DFT results

We ran DFT (r2SCAN) on Sc-doped InAs (F-43m, 5.6×10²⁰ cm⁻³, 3.12% of In sites substituted) (periodic array of neutral dopants, at the undoped r2SCAN+rVV10 lattice) (remark: not checked against measurements) and found that its direction-averaged linear strain of the lattice at zero stress is 0.002 %, its doping-induced linear strain coefficient β (ε = βN) is 0.03 Å3 and its computed band gap change due to dopant-induced lattice strain alone is 0.000 eV.
We ran DFT (r2SCAN) on a defect pair of a Ca substitutional on Ga and F in an interstitial position in α-GaN (charge -1, C1 symmetry, local vibrational mode: the 4th highest of 9, mostly of atoms other than the defect's F, in a phonon gap) (remark: its lab check passed, but had no case like this) and found that its ω_harm is 506 cm⁻¹ and its harmonic frequency ω with nitrogen-15 substituted for one nitrogen-14 atom at a distance of 2.42 Å from the defect's fluorine is 494 cm⁻¹.
We ran hybrid DFT (HSE06) on Ga on As's site next to Ga on As's site in zinc-blende GaAs [F-43m] (charge -1, spin 1/2, about C1 symmetry, nucleus: Ga with 3 As at 2.45 Å and 1 Ga at 2.55 Å, 2.55 Å from the atom with the most spin) (remark: sensitive to the k-mesh) and found that its Voronoi spin population of the atom is 0.192 electrons, its s-orbital spin population in the atom's PAW sphere is 0.021 electrons, its net p-electron spin within the atom's projector augmented-wave sphere is 0.145 electrons and its d-projected spin magnetization within the atom's PAW sphere is 0.012 electrons.
When a Zn atom (bonded to 5 O; 3.39 Å from the defect) at an O vacancy holding one H (charge +1; as H on metal; the missing O was bonded to 1 In and 3 Zn; nearest metals Zn at 1.8 Å, In at 2.1 Å, Zn at 2.5 Å, Zn at 2.6 Å and Zn at 2.9 Å) in amorphous In-Zn-O with In:Zn = 1:3 is calculated with DFT (r2SCAN) (remark: such values missed their lab check; a learned potential made the glass; the sign means little, as η is near 1), the ⁶⁷Zn NMR quadrupolar coupling parameter C_Q is -20.1 MHz and the quadrupole asymmetry parameter η is 0.94.
We ran DFT (r2SCAN) on Si impurity in the (111) Σ7 twist grain boundary of FCC Cu (substituting on the most compressed Cu site, one solute atom per 1.16 nm²) (remark: this method missed its lab check) and found that its segregation energy relative to a substitutional site in bulk Cu (negative = favorable segregation) is -0.01 eV.
When the reaction Ge-O-H* + AlMe3 → Ge-O-AlMe2* + CH4 (next cycle's ligand exchange; following O-H* + GeCl4 → O-GeCl3* + HCl and then O-GeCl3* + H2O → O-GeCl2(OH)* + HCl and then O-GeCl2(OH)* + H2O → O-GeCl(OH)2* + HCl and then O-GeCl(OH)2* + H2O → O-Ge(OH)3* + HCl; the grafted Ge is bonded to one O of the surface) on α-cristobalite SiO2(101) surface with 4.9 single silanol groups/nm² (1.63 nm² cell) is calculated with rev-vdW-DF2//r2SCAN+rVV10 (remark: not checked against measurements), the reactant Ead (negative for exothermic adsorption) is -1.06 eV, the E_rxn (non-interacting reactants to non-interacting products) is -1.89 eV, the E_rxn at the preferred site among those considered (non-interacting reactants to non-interacting products) is -2.46 eV, the reaction energy from isolated reactants to adsorbed products (before desorption) is -2.14 eV and the ΔE_des (gaseous product) is 0.25 eV.
When an In atom (bonded to 6 O at 2.08 to 2.47 Å) in amorphous indium gallium zinc oxide with an atomic ratio of In:Ga:Zn = 2:3:1 (defect-free, quenched sample 8) is calculated with r2SCAN with semicore states (remark: such values missed their lab check, which had only other elements; a learned potential made the glass), the ¹¹⁵In quadrupole coupling C_Q (eQV_zz/h) is -276 MHz.
When a W substitutional on In in cubic ordered In0.25Al0.75As [P-43m, cubic] (an ordered alloy, in the growth that favours it most, with chemical potentials relative to the elements of 0 eV for W and -0.62 eV for In) is calculated with r2SCAN with HSE06 band edges (remark: not checked against measurements), the E_f(q = +3, EF = E_VBM) is 2.19 eV, the E_f(q = +2, EF = E_VBM) is 1.82 eV, the E_f(q = +1, EF = E_VBM) is 1.74 eV, the E_f(q = 0, EF = E_VBM) is 3.12 eV, the E_f(q = -1, EF = E_VBM) is 5.08 eV and the E_f(q = -2, EF = E_VBM) is 7.50 eV.